Computed values

At the DD-r2SCAN level, the V(O)-H(i) associate in monoclinic HfO2 (space group #14) (O site in a shell of 3 Hf, mean radius 2.08 Å, charge states +1 and 0 with net moments of 0 μB and 1 μB respectively) (remark: one charge is never the lowest (negative U); from an extrapolated curve; such values missed their lab check) shows an energy released on relaxing charge state 0 from the equilibrium geometry of charge state +1 to its own of 0.85 eV and an electron–phonon coupling strength (Huang–Rhys factor) in charge state 0, from the geometry of charge state +1 of 22.
According to DD-r2SCAN, the C(Si)-P(Si) associate in 4H-CSi (space group #186) (both on k sites of Si, spin moment 1 μB in charge state 0 and 0 μB in charge state -1) (remark: one charge is never the lowest (negative U); such values missed their lab check) has an energy released on relaxing charge state 0 from the equilibrium geometry of charge state -1 to its own of 0.90 eV, an electron–phonon coupling strength (Huang–Rhys factor) in charge state 0, from the geometry of charge state -1 of 14, a ħΩ (charge 0, 0/-1 configuration coordinate) of 61 meV, an energy released on relaxing charge state -1 from the equilibrium geometry of charge state 0 to its own of 0.58 eV, an electron–phonon coupling strength (Huang–Rhys factor) in charge state -1, from the geometry of charge state 0 of 8.8 and a ħΩ (charge -1, 0/-1 configuration coordinate) of 61 meV.
At the HISS level, Mg on Al's site in theta-Al2O3 (space group C2/m) (on the Al site with 6 O neighbours at a mean 1.93 Å, net spin 1 μB at charge 0 and 0 μB at charge -1) (remark: from an extrapolated curve; such values missed their lab check) shows an energy released on relaxing charge state 0 from the equilibrium geometry of charge state -1 to its own of 1.43 eV and an electron–phonon coupling strength (Huang–Rhys factor) in charge state 0, from the geometry of charge state -1 of 23.